{"compound": "hexagonal YSi2", "system": "+1.2% [1-100] uniaxial strain", "method": "HISS", "calculated band gap Eg [eV]": 0.00, "measured": "unstrained YSi2 (phase not stated): band gap 0 eV (metallic, no gap)"}
{"compound": "AlSiCN", "space_group": "P3m1", "system": "-1.6% [11-20] uniaxial strain", "method": "HSE06", "calculated band gap Eg [eV]": 4.33}
{"compound": "ordered Ga0.4Al0.6P", "space_group": "R3m", "system": "pressure: 1 GPa", "method": "PBEsol", "calculated band gap Eg [eV]": 1.33}
{"compound": "HfSn2O6", "space_group": "P-31m", "method": "HSE06", "calculated band gap Eg [eV]": 4.78}
{"compound": "MgZn4Se2Te3", "space_group": "R3m", "system": "using the MgCd4Se2Te3 cell parameters", "method": "HSE06", "calculated band gap Eg [eV]": 1.02}
{"compound": "Sn2Ge2STe3", "space_group": "R3m", "method": "TASK", "calculated band gap Eg [eV]": 0.75}
{"compound": "LaO2", "space_group": "Amm2", "method": "mBJ", "calculated band gap Eg [eV]": 3.87}
{"compound": "brownmillerite-type Sr2In2O5", "system": "uniaxial [001] strain of +2%, laterally clamped", "method": "AM05", "calculated band gap Eg [eV]": 1.08}
{"compound": "beta-BeO", "system": "biaxial ε∥ = -1%, (110) plane", "method": "PBEsol", "calculated band gap Eg [eV]": 7.21, "measured": "unstrained BeO (P63mc): band gap 10.6 eV"}
{"compound": "TaCuSi2", "space_group": "P4/nmm", "method": "HSE06", "calculated band gap Eg [eV]": 0.00}
{"compound": "Y3CdAl3Ge2", "space_group": "P-62m", "method": "HSE03", "calculated band gap Eg [eV]": 0.00}
{"compound": "CsKRb2Li4Te4", "space_group": "I4mm", "method": "HSE06", "calculated band gap Eg [eV]": 3.08}